Calculated properties

| crystal | space group | method | bulk modulus [GPa] |
|---|---|---|---|
| BaSrNdAlSe₅ | Fmmm, orthorhombic | r2SCAN | 51 |
| Lu₂ZnSe₄ | P6₃mc, hexagonal | r2SCAN+rVV10 | 65 |
| CsNi₆In₄Sb₄ | P6/mmm, hexagonal | r2SCAN+rVV10 | 44 |
| Mg₅Ga₆O₁₄ | Cmc2₁, orthorhombic | r2SCAN | 89 |
| Bi₃Mn₂SbSeS₇ | Cm, monoclinic | r2SCAN+rVV10 | 39 |
| Na₃Al₂(PO₄)₃ | Ia3̄d, cubic | r2SCAN | 142 |
| Y₂Se₃ (yttrium(III) selenide) | C2/m, monoclinic | r2SCAN+rVV10 | 35 |
| RbDySe₂ | R3̄m, rhombohedral | r2SCAN+rVV10 | 42 |
| Na₂Li₄LaSb₂As | R3m, rhombohedral | r2SCAN+rVV10 | 41 |
| Ta₂Nb₃Te₄ | C2/m, monoclinic | r2SCAN | 55 |
| LiRu₁₆Zn₂Al | C2/m, monoclinic | r2SCAN | 241 |
| BiNiF₆ | P1̄, triclinic | r2SCAN | 16 |